Computed values

Within r2SCAN meta-GGA, migration of the Y_Zr–V_Zr pair in ZrO2 (monoclinic, net charge -5) (remark: The guest and the vacancy have formal charges of one sign, so they may repel, and be kept together only by the definition; this method missed its lab check) is found to have a migration barrier (along [0 0 1]) of 2.37 eV.
Within HSE06 on a learned potential's paths, vacancy-mediated Gd self-diffusion in GdTiO3 (Pnma, orthorhombic) (ion charge: 3, path: the easiest) is found to have a migration barrier of 2.95 eV.
F_i migration in rhombohedral YOF (R-3m, rhombohedral) (ion charge: -1, path: the easiest) was studied in r2SCAN on a learned potential's paths, where its migration barrier equals 1.14 eV.
Within HSE06 hybrid DFT, Cl_i migration in ZnSe (zinc-blende, singly negative) (remark: this method missed its lab check) is found to have a migration barrier (in all three dimensions) of 0.86 eV.
Within HSE06 hybrid DFT, migration of the F_O–V_O pair in In2O3 (Ia-3, cubic) (bixbyite, triply positive) (remark: The guest and the vacancy have formal charges of one sign, so they may repel, and be kept together only by the definition) is found to have a migration barrier (in all three dimensions) of 1.03 eV and a top of the highest hop in which the guest moves of 0.85 eV.
O migration by the interstitial mechanism in Si (diamond-cubic, charge 0) was studied in CCSD(T) embedded in RPA+ (remark: At the highest saddle the closed shell isn't the lowest electronic state; In earlier runs, with structures that HSE06 relaxed itself, its barrier was 2.77 eV, so r2SCAN's may not suit this or the later methods; The program warned of gap_may_close), where its migration barrier (in all three dimensions) equals 2.67 eV.
Migration of the Mg_B–V_B pair in BN (F-43m, cubic) (zinc-blende, net charge -4) was studied in r2SCAN meta-GGA (remark: The guest and the vacancy have formal charges of one sign, so they may repel, and be kept together only by the definition), where its migration barrier (in all three dimensions) equals 3.21 eV and its top of the highest hop in which the guest moves equals 0.59 eV.
Within HSE06 on a learned potential's paths, Zn migration by the vacancy mechanism in CdZn3Te4 (P-43m) (charge: 2, path: the easiest) is found to have a migration barrier of 1.32 eV.
Within r2SCAN meta-GGA, C_i migration in GaP (F-43m, cubic) (zinc-blende, doubly positive) is found to have a migration barrier (in all three dimensions) of 1.21 eV.
Li_i migration in MgO (Fm-3m, cubic) (rock-salt, singly positive) was studied in HSE06 hybrid DFT, where its migration barrier (in all three dimensions) equals 1.42 eV.
Within RPA+ on HSE06's orbitals, B migration by the interstitial mechanism in Si3N4 (β-phase, charge -1) (remark: this method missed its lab check) is found to have a migration barrier (along [0 0 1]) of 0.97 eV.
Within r2SCAN meta-GGA, Si_i migration in AlN (P63mc, hexagonal) (wurtzite, net charge +4) (remark: r2SCAN's barrier changed by +0.40 eV from the smaller supercell to the larger, so it may not be converged in the cell's size) is found to have a migration barrier (within the (0 0 1) plane) of 2.81 eV and a upper bound on the migration barrier (in all three dimensions) of 2.85 eV.
H migration by the interstitial mechanism in GaSb (zinc-blende, charge +1) was studied in RPA+ on r2SCAN's orbitals, where its migration barrier (in all three dimensions) equals 0.52 eV.
Mg_i migration in TiO2 (rutile, doubly positive) was studied in r2SCAN meta-GGA (remark: this method missed its lab check), where its migration barrier (along [0 0 1]) equals 0.38 eV.
Within r2SCAN meta-GGA, Ge migration by the vacancy mechanism in Ru (P63/mmc) (hcp, on Ru's site, paired with a vacancy of Ru) is found to have a migration barrier (in all three dimensions) of 2.04 eV, a top of the highest hop in which the guest moves of 0.59 eV, an activation energy of diffusion of 4.45 eV, a vacancy formation energy of 2.89 eV and a solute-vacancy binding energy (positive if they attract) of 0.48 eV.
S migration by the interstitial mechanism in BeO (P63mc) (wurtzite, charge +2) was studied in r2SCAN meta-GGA, where its migration barrier (along [1 1 0]) equals 0.72 eV, its upper bound on the migration barrier (within the (0 0 1) plane) equals 0.82 eV and its upper bound on the migration barrier (in all three dimensions) equals 1.35 eV.